[PBEsol on r²SCAN+rVV10 geometries] a shorted capacitor of polar (Pca21) HfO2 (001) between C-ended TiC(111) electrodes, 8 cation planes thick, rock-salt TiC strained to fit the film, single domain, polarization counted from cubic fluorite (remark: not checked against measurements; an electrode reconstructed; an interface reacted): out-of-plane electric field in the film (negative if it opposes the polarization) = 6.5 MV/cm
[PBEsol on r²SCAN+rVV10 geometries] shorted FeCAP made of (001)-oriented Pca21 Hf0.5Zr0.5O2 and W(110) electrodes, 8 cation planes thick, ordered alloy, bcc W strained to fit the film, abrupt single-domain model, polarization counted from cubic fluorite, with Zr in place of all the outermost cations at its top interface, polarized away from the top interface (remark: not checked against measurements): out-of-plane electric field in the film (negative if it opposes the polarization) = 2.3 MV/cm
[PBEsol on r²SCAN+rVV10 geometries] shorted FeCAP made of (001)-oriented Pca21 Hf0.5Zr0.5O2 and Ta(110) electrodes, thickness 8 cation planes, chemically ordered alloy, bcc-Ta strained in plane to the ferroelectric, atomically sharp interfaces, monodomain, polarization with respect to the cubic fluorite phase (remark: not checked against measurements): out-of-plane electric field in the film (negative if it opposes the polarization) = 3.0 MV/cm
[PBEsol on r²SCAN+rVV10 geometries] shorted FeCAP made of (001)-oriented Pca21 ZrO2 and W(110) electrodes, 10 cation layers in the film, W (bcc, Im-3m) strained to the film's in-plane lattice, sharp-interface monodomain model, P defined with respect to cubic fluorite (remark: not checked against measurements): out-of-plane electric field in the film (negative if it opposes the polarization) = 1.2 MV/cm